- Cs₂In₂As₂O (C2/m): LDA hole mass (harmonic mean over directions) 0.555 m_e
- Cs₂MgI₄ (I4/mmm): PBEsol+D3 hole mass (harmonic mean over directions) 1.220 m_e
- CaYAsS (R3m): HISS hole mass (harmonic mean over directions) 0.401 m_e, shear modulus (Hill average) 47.51 GPa, Young's modulus (Hill average) 115.3 GPa, elastic constant C11 132.1 GPa, elastic constant C12 35.15 GPa, elastic constant C13 38.17 GPa
- Ba₃SrSn₂O₈ (Amm2): r²SCAN (remark: doubtful) hole mass (harmonic mean over directions) 1.502 m_e
- In₂Al₃P₂As₃ (C2): r2SCAN+SOC hole mass (harmonic mean over directions) 0.260 m_e
- BeHgS₂ (Pmn2₁): GGA-PBEsol hole mass (harmonic mean over directions) 0.911 m_e, shear modulus (Hill average) 32.01 GPa, Young's modulus (Hill average) 83.58 GPa, highest zone-centre vibration of the computed cell 560.3 cm⁻¹, Poisson's ratio (Hill average) 0.306, longitudinal speed of sound in a polycrystal 4.360 km/s
- MgCdZn₃Te₅ (Cm): WC hole mass (harmonic mean over directions) 0.217 m_e
- GaCl (C2/m), two-dimensional crystal, 1 layer: rVV10 hole mass (harmonic mean over directions) 0.054 m_e